Simulation summary

formula & symmetry & functional & ratio of the second-greatest to the greatest of the three principal plasma energies & share of sunlight that a flat surface absorbs [%] & transmittance of daylight through a film 10 nm thick [%] & plasmonic quality −ε1/ε2 at 633 nm & reflectance at 633 nm [%] & contrast of the reflectance between polarisations at 633 nm [points] \\
\hline
La4MgRu & F-43m & r2SCAN meta-GGA & 1 & 35 & 23 & 0.41 & 64 & 0 \\